Calculated properties

F4FeNa4O (space group I4/mmm, #139) by r2SCAN meta-GGA → volume 11 Å³/atom
Ta2Nb3VN3 (tantalum niobium vanadium nitride) (space group Cm, #8) by DFT (PBEsol) → density 10.66 g/cm³, states at Fermi level 0.42 per eV per atom
AgVF4 (silver vanadium fluoride) (space group P2_1/c, #14) by r2SCAN+U → density 4.77 g/cm³
NpOsPt intermetallic (space group P3m1, #156) by DFT (PBE) → net magnetic moment 1.2 μB/atom
LiHfIrAu (space group F-43m) by r2SCAN meta-GGA → net magnetic moment 0.0 μB/atom
manganese(II) nitride (Mn3N2) (space group P6_3/mmc, #194) by r2SCAN meta-GGA → density 5.49 g/cm³, energy above competing phases 155 meV/atom, cohesive energy 4.28 eV/atom, states at Fermi level 0.18 per eV per atom
ordered Cs0.5Li0.5F (space group C2/c, #15) by r2SCAN meta-GGA → formation energy -3.0 eV/atom
Br4Si2Sn (space group P-3m1, #164) by HSE06 hybrid DFT → computed least direct gap 1.94 eV
O7SSi2 (space group C2, #5) by r2SCAN0 → volume 13 Å³/atom
Cr3F2O18V16 (space group P-1, #2) by r2SCAN+U → density 5.29 g/cm³, energy above competing phases 67 meV/atom
bismuth oxyselenide (Bi2O2Se) (space group Pnma, #62) by r2SCAN+rVV10 → net magnetic moment 0.0 μB/atom
LuPd2Ge (space group Pnma) by r2SCAN meta-GGA → volume 18 Å³/atom
Gd2SnBr2 (gadolinium tin bromide) (space group P-3m1, #164) by r2SCAN+rVV10 → net magnetic moment 0.0 μB/atom
KNbO2S (space group P4mm, #99) by r2SCAN+rVV10 → formation energy -2.2 eV/atom
MnGaF5 (manganese gallium fluoride) (space group C2/c, #15) by r2SCAN+U+rVV10 → largest atomic moment 4.19 μB, magnetisation 0.00 T, lead of parallel spins over the best other order -3 meV per magnetic atom
ordered In0.5Ga0.5Te (space group R3m, #160) by DD-r2SCANH with spin-orbit coupling → excess of the least direct gap over the band gap by DD-r2SCANH 0.00 eV
UCo2BeSi (uranium cobalt beryllium silicide) (space group P4/nmm, #129) by r2SCAN meta-GGA → volume 14 Å³/atom
CaPtCd2 intermetallic (space group Cmcm, #63) by r2SCAN meta-GGA → formation energy -0.6 eV/atom
Yb2FeAl3 intermetallic (space group R-3m, #166) by r2SCAN meta-GGA → largest atomic moment 2.85 μB, magnetisation 0.25 T, size of the spin polarisation at Fermi level 6 %, lead of parallel spins over the best other order 54 meV per magnetic atom
K2BaWO5 (potassium barium tungsten oxide) (space group Imm2, #44) by HSE06 hybrid DFT → computed band gap 4.5 eV
KCuHfS3 (potassium copper hafnium sulfide) (space group Cmcm, #63) by an optimally tuned hybrid (PBE-based) → tuned share of exact exchange at short range 30.1 %, spread of the Wannier function that it's tuned on 2.27 Å²
strontium carbide (SrC2) (space group Pa-3, #205) by DFT (PBE) → computed least direct gap 3.75 eV
I2Mg3Se4Si (space group Pnma, #62) by r2SCAN meta-GGA → computed band gap 2.9 eV
Pb2MnNbO6 (lead manganese niobium oxide) (space group I2_12_12_1, #24) by r2SCAN+rVV10 → largest atomic moment 2.46 μB, magnetisation 0.00 T, size of the spin polarisation at Fermi level 0.0 %, lead of parallel spins over the best other order -6 meV per magnetic atom